First-principles data

cubic MoFe2 in Fd-3m, #227 | r²SCAN | states at the Fermi level per eV per atom of its element (Mo 4d) 1.33 | states at the Fermi level per eV per atom of its element (Fe 3d) 0.73
orthorhombic Sr2Rh4Sn3 in Cmce, #64 | r²SCAN | states at the Fermi level per eV per atom of its element (Sr 4d) 0.24 | states at the Fermi level per eV per atom of its element (Rh 4d) 0.44 | states at the Fermi level per eV per atom of its element (Sn 5s) 0.054 | states at the Fermi level per eV per atom of its element (Sn 5p) 0.32
Hf2ZrCu4Ge4 in Immm | r²SCAN | states at the Fermi level per eV per atom of its element (Hf 5d) 0.98 | states at the Fermi level per eV per atom of its element (Zr 4d) 1.06 | states at the Fermi level per eV per atom of its element (Cu 3d) 0.094 | states at the Fermi level per eV per atom of its element (Ge 4s) 0.018 | states at the Fermi level per eV per atom of its element (Ge 4p) 0.14
La5TaN6 in C2/m | r²SCAN | states at the Fermi level per eV per atom of its element (La 5d) 0.42 | states at the Fermi level per eV per atom of its element (La 4f) 0.059 | states at the Fermi level per eV per atom of its element (Ta 5d) 0.10 | states at the Fermi level per eV per atom of its element (N 2p) 0.064